Calculated properties

| crystal | symmetry | case | functional | ionization potential [eV] |
|---|---|---|---|---|
| MgCu2SiS2Se2 | #42 | (110)-oriented surface, film thickness 13.8 Å | N12-SX | 6.08 |
| ordered Cd0.25Zn0.75Se0.75Te0.25 | #156 | (11-20)-oriented surface, film thickness 4.1 Å | DFT-HSE06 | 6.49 |
| Li2BaSiTe4 | #121 | (100)-oriented surface, film thickness 11.2 Å | DFT-HSE06 | 5.97 |
| CsBeF3 | #19 | (100)-oriented surface, film thickness 9.6 Å | DFT-HSE06 | 8.37 |
| SrCuAs | P-6m2 | (11-20) surface, 10.4 Å film | r2SCAN+SOC | 3.35 |
| ScCuSnS3 | #36 | (110)-oriented surface, film thickness 10.8 Å | TM | 5.10 |
| CdSiSb2 | #122 | (110)-oriented surface, film thickness 9.0 Å | TASK | 4.78 |
| HfPtS4 | #12 | sheet, number of layers: 1 | DFT (LDA) | 6.04 |
| Ba2AuCuAs2 | #187 | (11-20)-oriented surface, film thickness 11.0 Å | DFT-r2SCAN | 3.34 |
| CaLaCuTe3 | #11 | (010)-oriented surface, film thickness 4.3 Å | DFT-HSE06 | 5.66 |
| ordered K0.8Na0.2At | #166 | (11-20)-oriented surface, film thickness 5.0 Å | DFT-PBEsol | 5.36 |
| InGaS2Se | Cm | (010) surface, 5.7 Å film | DFT-PBEsol | 5.84 |
| perovskite zinc metagermanate | #62 | (100)-oriented surface, film thickness 10.1 Å | DFT-HSE06 | 7.65 |
| AuHS | Aem2 | sheet, 1 layer | HSE06+D3 | 5.37 |
| CsUAuSe3 | #63 | (110)-oriented surface, film thickness 8.0 Å | r2SCAN+SOC | 4.50 |
| ReSTe | #2 | sheet, number of layers: 1 | DFT (LDA) | 5.26 |